Bi2 S2 Te1 (R3m), (11-20) surface by r²SCAN+rVV10 => E_surf 0.55 J m-2
Mg1 O3 Zn2 (Cc) by DFT-r2SCAN => volume 11.8 A^3/atom
As2 Li2 O10 Sn1 Ti1 (P21/m) by r²SCAN+rVV10 => minimum splitting between the top two valence bands near the VBM 0.00 eV, smallest principal effective mass of holes 2.00 m0, effective hole mass m_h* along the direction of largest mass 28.81 m0, absolute VBM offset between spin channels 0.00 eV, VB1–VB2 splitting at the VBM 0.03 eV
Ni1 O8 P2 Ti1 (C2/m) by DFT-r2SCAN => largest atomic magnetic moment 1.67 μ_B, saturation magnetization 0.00 T, energy change from FM to the most stable non-FM ordering -2 meV per magnetic atom